Calculated properties

cubic Rh(100) grown on cubic Sc₂O₃(100), fit 2 by r2SCAN+rVV10 (remark: this method failed a lab check: work of separation) → work of separation per unit area 1.51 J/m^2
Fm-3m Pd(111) on P-1 In4Sn3O12(001) by r2SCAN+rVV10 (remark: this method failed a lab check: work of separation) → work of separation per unit area 1.56 J/m^2
cubic HfIr₃(100) grown on hexagonal NiSb(10-10) by r2SCAN+rVV10 → work of separation per unit area 2.87 J/m^2, shortest nearest-neighbour distance across the interface 2.46 Å, work function difference (HfIr₃ minus NiSb) 0.192 eV
orthorhombic Sr₃As₄(110) grown on tetragonal Ag₂ZnSnS₄(110), fit 2 by r2SCAN+rVV10 → work of separation per unit area 0.962 J/m^2, shortest nearest-neighbour distance across the interface 2.52 Å, interfacial dipole shift -2.00 eV
cubic Na(110) grown on hexagonal Tc(0001), fit 3 by r2SCAN+rVV10 → work of separation per unit area 1.44 J/m^2, shortest nearest-neighbour distance across the interface 2.91 Å, work function difference (Na minus Tc) -1.82 eV
hexagonal La(0001) grown on trigonal BaMg₂P₂(0001) by r2SCAN+rVV10 (remark: this method failed a lab check: work of separation) → work of separation per unit area 1.38 J/m^2
Fm-3m Ag(100) on Pm-3m RbCaF3(100) by r2SCAN+rVV10 (remark: this method failed a lab check: work of separation) → work of separation per unit area 0.427 J/m^2
rhombohedral B₆As(10-11) grown on orthorhombic RbO(011) by r2SCAN+rVV10 → work of separation per unit area 0.430 J/m^2, shortest nearest-neighbour distance across the interface 3.43 Å, interfacial dipole shift 3.23 eV
cubic Li₂Te(110) grown on cubic BaS(100) by r2SCAN+rVV10 → work of separation per unit area 0.548 J/m^2, shortest nearest-neighbour distance across the interface 2.53 Å, interfacial dipole shift 1.56 eV
cubic MgO(100) grown on tetragonal CaHI(001) by r2SCAN+rVV10 → work of separation per unit area 0.256 J/m^2, shortest nearest-neighbour distance across the interface 3.36 Å, interfacial dipole shift -0.193 eV
hexagonal NbN(10-11) grown on trigonal Ag₂BaS₂(0001) by r2SCAN+rVV10 (remark: this method failed a lab check: work of separation) → work of separation per unit area 2.16 J/m^2
hexagonal V₂AlC(0001) grown on trigonal BaMg₂Sb₂(0001), fit 2 by r2SCAN+rVV10 (remark: this method failed a lab check: work of separation) → work of separation per unit area 2.16 J/m^2